Computed values

Within HISS, an O vacancy with added S near the interface of amorphous HfO2 on amorphous In3GaZn2O8 (0.1 Å into the amorphous HfO2 from interface 1) (remark: one site in one model; a metastable level in HSE06; the glass itself may hold the carrier; the defect moves or rebonds away from this site; includes a wider rearrangement of the stack; its depth differs with its charge; the same calculation in HSE06 missed its lab check) is found to have a (+5/+4) charge transition level above the VBM of amorphous In₃GaZn₂O₈ of 0.76 eV and a (+4/+3) charge transition level above the VBM of amorphous In₃GaZn₂O₈ of 2.84 eV.
Within r²SCAN-D4//ωB97X-D3(BJ), the gas-phase dissociation MgCp2(OH2) → MgCp(OH2) + Cp (remark: not checked against measurements) is found to have a D_0 of 3.23 eV.
polar orthorhombic (space group No. 29) Hf₀.₅Zr₀.₅O₂ with Sr on 3.12% of cation sites, compensating V_O on 1.56% and uncompensated V_O on 1.56% of O sites (stress-free, one quasi-random Zr16Hf15SrO62 cell, single domain, axis 1 the long one and 3 along the polarization as counted from fluorite) was studied in PBEsol (remark: not checked against measurements), where its elastic stiffness C44 equals 78 GPa, its elastic stiffness C55 equals 76 GPa and its elastic stiffness C66 equals 112 GPa.
A defect pair of N at the O position and Si at the Al position in α-aluminum(III) oxide (charge -2, atom: Si with 1 N at 1.69 Å and 2 O at 1.76 Å, part of the defect) was studied in HSE06 ΔSCF on r²SCAN geometries (remark: such values missed their lab check; the frozen core may make Si's shifts 10 to 20% too large), where its Si 2p BE shift referenced to the silicon-on-aluminum defect with charge +1 equals -4.80 eV.
A Cr interstitial in boron nitride (F-43m) (in the lowest form on its migration path) was studied in HSE06 (remark: not checked against measurements), where its defect relaxation volume in charge state +2 at EF = E_VBM equals 16.7 Å3 and its V_rel (q = +2, EF = CBM) equals 17.7 Å3.
A surface Mg atom (bonded to 4 O, and to 2 F of the adsorbate; level with the adsorbate-free surface's top heavy atom; one of 2 alike) beside reacted hexafluorobutadiene (split into C4F5 (on Mg and O) and F (on Mg)) on bare MgO(100) (coverage 0.71 per nm²) was studied in HSE06 ΔSCF on r²SCAN+rVV10 geometries (remark: its lab check passed, but had no case like this; its calibration, in a metal, may not carry over; other products may be lower), where its Mg 2p3/2 binding energy (referenced to the vacuum level of the adsorbate-free surface, calibrated to one measured line) equals 54.27 eV.
The etch step (*O)SiCl3 + HCl(g) + H2O(g) → *OH + H2O(g) + SiCl4(g) (HCl breaking the last Si-O back bond, with H2O as the proton's relay; once the site has reacted with 2 HCl) on α-cristobalite SiO₂(101) at a single-silanol coverage of 4.9 groups/nm² (1.63 nm² cell) was studied in r²SCAN+rVV10, where its shift in the out-of-plane dipole per cell relative to the pre-step surface (positive toward vacuum, after reaction and loss of any volatile product) equals 0.20 e Å.
Within harmonic transition-state theory on RPBE//rev-vdW-DF2, the surface reaction cyclo[C(CH₂CH₃)(SiCl)CHCHCHCH](ads) → EtCp(ads) + SiCl(ads) on CoSi₂(110) with mixed Co/Si termination is found to have a log10 kf(200 °C) in s⁻¹ of 5.6, a log10 kf(300 °C) in s⁻¹ of 7.0, a log10 kf(400 °C) in s⁻¹ of 8.0 and a log10 of the site-normalized backward rate constant in s⁻¹ at unit coverages, 300 °C of 0.8.
A single O vacancy at a mixed ⟨c+a⟩ TD in zinc monoxide (P6₃mc) (Burgers vector 1/3⟨11-23⟩, line along [0001], glide plane (1-100), lowest core structure found, one defect per 10.4 Å of line) was studied in r²SCAN (remark: this method missed its lab check in Si; may not be converged with the cell's size), where its dislocation binding energy of the defect with charge +2, positive if attractive equals 1.92 eV and its dislocation binding energy of the defect with charge 0, positive if attractive equals 0.87 eV.
Au on Ge's site in Ge4Se3S (P-1) (an ordered alloy, on the 2i site with 1 S + 2 Se neighbours at a mean 2.53 Å) was studied in HSE06 (remark: this charge state isn't settled), where its shortest Au–S separation, defect charge +1 equals 2.35 Å and its distance of the Au atom from the lattice site, charge +1 equals 0.86 Å.
An O atom (bonded to 2 In and 2 Zn at 1.96 to 2.24 Å) in amorphous In-Zn-O with In:Zn = 1:2 (defect-free, quenched sample 5) was studied in r²SCAN with semicore states (remark: such values missed their lab check; a learned potential made the glass), where its ¹⁷O C_Q equals -1.71 MHz.
An O atom (neighbours Ga at 1.82 Å (which has 4 O), Ga at 1.89 Å (4 O), Ga at 2.12 Å (5 O); 2.59 Å from the defect) at an O vacancy (charge 0; the missing O was bonded to 3 Ga; nearest metals Ga at 1.4 Å, Ga at 1.7 Å, Ga at 2.1 Å, Ga at 3.1 Å and Ga at 3.6 Å) in amorphous In-Ga-O with In:Ga = 1:5 was studied in r²SCAN (remark: such values missed their lab check; a learned potential made the glass), where its ¹⁷O C_Q equals 5.33 MHz and its quadrupolar asymmetry parameter ηQ equals 0.66.
Within r²SCAN, cation-codoped polar orthorhombic HfO₂ containing Sc (6.25% of cation sites) and Mo (3.12% of cation sites) (stress-free, one quasi-random Hf29Sc2MoO64 cell, uniform polarization reversal with the polar and spacer layers swapping roles) (remark: not checked against measurements; another path to the same state is lower) is found to have a switching barrier Eb of 55.4 meV per formula unit.
Within r²SCAN ΔSCF, an O atom (neighbours Ga at 1.89 Å (which has 4 O), In at 2.14 Å (5 O), In at 2.15 Å (5 O); 2.33 Å from the defect) at an O vacancy with one H 3.7 Å away (charge -1; as H on metal; the missing O was bonded to 1 In, 1 Ga and 1 Zn; the metals nearest to the vacant site are In at 2.2 Å, In at 2.6 Å, Ga at 3.3 Å, Zn at 3.6 Å and Ga at 3.8 Å) in amorphous indium gallium zinc oxide with an atomic ratio of In:Ga:Zn = 2:1:1 (remark: not checked against measurements; a learned potential made the glass; it may ionize in a larger cell; metals trap two of the electrons, and in HSE06 such forms are almost never as stable as charge +1; includes a lasting rearrangement of the glass; without the cell's charged background, about 0.2 eV higher per unit of positive charge) is found to have an O 1s binding energy relative to the average for oxygen in the defect-free film of 0.26 eV.
Within HSE06, Cr at the Al position in YAG (yttrium aluminium garnet) (Ia-3d) (on the 16a site with 6 O neighbours at a mean 1.92 Å) is found to have a shortest Cr–O separation, defect charge +2 of 1.85 Å, a distance of the Cr atom from the lattice site, charge +2 of 0.00 Å, a shortest Cr–O separation, defect charge +1 of 1.89 Å, a distance of the Cr atom from the lattice site, charge +1 of 0.00 Å, a shortest Cr–O separation, defect charge 0 of 1.98 Å and a distance of the Cr atom from the lattice site, charge 0 of 0.00 Å.
the prereaction complex for gas-phase formation of PtF₂(CO)₂ and CH₄ from Pt(CH₃)F(CO)₂ and HF by protonolysis (singlet) was studied in ωB97M-V//ωB97X-D3(BJ) (remark: not checked against measurements), where its relative enthalpy at 298 K (vs. separated reactants) equals -50.4 kJ mol⁻¹.
Ag (Fm-3m) (in shear on (111) along [1-10], other stresses relaxed) was studied in r²SCAN, where its stiffness of the softest long-wavelength acoustic mode at a shear strain of 10.5% equals 4.1 GPa.
Within HSE06 on r²SCAN+rVV10 geometries, polar orthorhombic (Pca21) ZrO2 with C on 1.56% of the anion sites and compensating vacancies on 1.56% of the O sites (stress-free, Zr32CO62 cell, uniform polarization reversal through the tetragonal structure) (remark: not checked against measurements) is found to have a switching barrier Eb of 18.0 meV per formula unit.
An O atom (bonded to 4 Zn; 3.00 Å from the defect) at an O vacancy with one H 3.4 Å away (charge -1; as H on metal; the missing O was bonded to 1 Ga and 2 Zn; the metals nearest to the vacant site are Zn at 1.6 Å, Zn at 1.7 Å, Zn at 2.1 Å, Zn at 2.2 Å and Zn at 3.3 Å) in amorphous indium gallium zinc oxide with an atomic ratio of In:Ga:Zn = 1:1:4 was studied in HSE06 on r²SCAN geometries (remark: such values missed their lab check; a learned potential made the glass; it may ionize in a larger cell; metals trap two of the electrons, and in HSE06 such forms are almost never as stable as charge +1; includes a lasting rearrangement of the glass), where its ¹⁷O C_Q equals -1.91 MHz.
An O atom (bonded to 3 In at 2.11 to 2.14 Å) in amorphous In-Zn oxide (In:Zn = 1:1) (defect-free, quenched sample 6) was studied in LAK on r²SCAN geometries (remark: such values missed their lab check; a learned potential made the glass), where its ¹⁷O C_Q equals 3.73 MHz.
the first intermediate in the aqueous cleavage of the Si-N bond of Si(NHSiH3)2(NH2)-NHSiH3 (a cluster model of silicon nitride) by two HF (3 further explicit waters, etchant at 1 mol/L, its parts already together, associative path; at this point: adduct) was studied in ωB97M-V/SMD//B3LYP-D4, where its WBI(Si–N_leaving) equals 0.70, its net atomic charge of the silicon centre from intrinsic atomic orbitals equals 1.75 e, its IAO partial charge of the leaving nitrogen atom equals -1.16 e and its Wiberg bond index of the newly formed Si–F bond equals 0.43.
neutral Si–N hydrolysis of Si(NH₂)₂(OH)-NHSiH₃ (Si3N4 cluster model) in water (no further explicit waters, etchant at 1 mol/L, associative path) was studied in ωB97M-V/C-PCM//B3LYP-D4 (remark: this method missed its lab check; the change with temperature is unreliable; probably overstates the barrier, as another protonated group would leave first; ωB97M-V's Si-N barriers are far below those from measured etch rates), where its decadic logarithm of the Eyring–Polanyi rate per bond in s⁻¹ at 80 °C in neat water equals -3.8 and its decadic logarithm of the Eyring–Polanyi rate per bond in s⁻¹ at 160 °C in neat water equals -1.5.
Within rev-vdW-DF2, H abstraction from NH₃* forming NH₂* and H* on Ir(211) functionalized with 1.6 acac per nm² (1.82 nm² cell, acac: acetylacetonate) (remark: the layer has a lower arrangement that the search missed; counts from the reactant's rearranged layer; the search may have missed a lower arrangement of the layer) is found to have a dTS(N-H), breaking bond of 1.41 Å, an imaginary frequency of the transition state (magnitude, rigid slab) of 1142 cm⁻¹, a net QTAIM charge on the adsorbate in the transition state of -0.01 e and a zero-point energy correction to the forward activation energy of -0.19 eV.
Ge at the (11-21)[1-100] symmetric tilt grain boundary in hcp Ru (substituting for Ru on the boundary plane, one solute atom per 0.84 nm²) was studied in r²SCAN (remark: this method missed its lab check), where its E_seg relative to a substitutional site in bulk Ru (negative if bound) equals -0.67 eV.
Within HSE06, an O atom (bonded to 4 Hf at 2.02 to 2.19 Å; 1.9 Å from the defect's centre; 1.6 Å into the amorphous HfO2 from the interface) at an O vacancy (charge +2; 0.5 Å into the amorphous HfO2 from the interface) in a stack of amorphous HfO₂/amorphous Al₂O₃ heterostructure (remark: one small model of the interface; includes a wider rearrangement of the stack; atoms move off their sites) is found to have a ground-state intrinsic atomic orbital (IAO) charge on the oxygen atom of -0.71 e.
Within r²SCAN, an O atom (bonded to 1 In and 2 Ga; 3.95 Å from the defect) at interstitial H (charge -1; as a hydroxyl; nearest metals In at 2.4 Å, Ga at 2.4 Å, Ga at 2.5 Å, Ga at 2.8 Å and Ga at 3.1 Å) in amorphous In-Ga-O with In:Ga = 1:1 (remark: not checked against measurements; a learned potential made the glass; it may ionize in a larger cell; metals trap two of the electrons, and in HSE06 such forms are almost never as stable as charge +1; without the cell's charged background, about 0.2 eV higher per unit of positive charge; with the core hole its sign may differ) is found to have a ΔEB(O 1s, initial state) with respect to the pristine-film O average of 0.49 eV and an initial-state chemical shift of the O 1s XPS binding energy from the same atom's defect-free value of -0.16 eV.
Sn diffusing interstitially in dinickel silicide (Pnma) (axes b < a < c) was studied in optB86b-vdW on r²SCAN geometries (remark: not checked against measurements; the whole cell distorts, so it may depend on the cell's size), where its energy barrier for migration parallel to [010] equals 1.86 eV, its activation energy for migration within the (001) plane equals 1.99 eV, its 3D migration barrier equals 2.15 eV and its solution energy at the highest saddle point, relative to bulk Sn equals 6.77 eV.
Within r²SCAN+rVV10, (001)-oriented polar orthorhombic Hf₀.₅Zr₀.₅O₂ (space group Pca2_1) between short-circuited titanium-terminated TiC(111) electrodes (8 cation planes thick, ordered alloy, rock-salt TiC strained to fit the film, abrupt single-domain model, polarization counted from cubic fluorite, polarized from bottom to top, with one O moved from the film's outermost layer into the electrode at the top interface, one per 79 Å², neutral cell, planes counted from the interface that the polarization points away from) (remark: not checked against measurements; an electrode reconstructed; the defect may be spread over several sites; the film became distorted at an interface) is found to have a shift of the local bands in cation layer 1 caused by the defect, measured from the Fermi energy of 0.02 eV, a shift of the local bands in cation layer 2 caused by the defect, measured from the Fermi energy of 0.05 eV, a shift of the local bands in cation layer 3 caused by the defect, measured from the Fermi energy of 0.07 eV, a shift of the local bands in cation layer 4 caused by the defect, measured from the Fermi energy of 0.09 eV, a shift of the local bands in cation layer 5 caused by the defect, measured from the Fermi energy of 0.12 eV and a shift of the local bands in cation layer 6 caused by the defect, measured from the Fermi energy of 0.15 eV.
gaseous CuF2 (name: copper difluoride) was studied in G0W0@ωB97X-D3(BJ)//ωB97X-D3(BJ) (remark: not checked against measurements), where its binding energy of occupied level 1, counted from the highest, with levels of like energy grouped equals 13.4 eV, its binding energy of occupied level 2, counted from the highest, with levels of like energy grouped equals 14.3 eV, its binding energy of occupied level 3, counted from the highest, with levels of like energy grouped equals 14.5 eV, its binding energy of occupied level 4, counted from the highest, with levels of like energy grouped equals 15.0 eV, its binding energy of occupied level 5, counted from the highest, with levels of like energy grouped equals 15.5 eV and its binding energy of occupied level 6, counted from the highest, with levels of like energy grouped equals 16.3 eV.
K on Bi's site in rhombohedral Bi2Se3 (R-3m) (with the pure elements as reservoirs) was studied in r²SCAN+rVV10 with HSE06 band edges (remark: not checked against measurements), where its formation energy (EF = Eg/2) equals -0.64 eV and its q minimizing the formation energy E_f(q) at EF = Eg/2 above the VBM equals -2 e.
Within r²SCAN+rVV10, the etch step (*Ge)SiF3 → *GeF + SiF2(g) (SiF2 leaving) on Ge(111), with one H on each top Ge atom (1.25 nm² cell) (remark: the saddle may be that of another motion) is found to have a zero-point energy change from initial to transition state of -0.08 eV.
Within PBEsol on HSE06 geometries, F on O's site next to La on Hf's site in HfO2 (Pca21) (charge -1, spin 1/2, on the O site with 3 Hf at a mean 2.10 Å, about C1 symmetry) (remark: this charge is never the stable one; the electron may be partly the host's own) is found to have a total fluorine spin population of 0.01 electrons, a total hafnium spin population of 0.62 electrons, a total lanthanum spin population of 0.01 electrons and a total oxygen spin population of 0.37 electrons.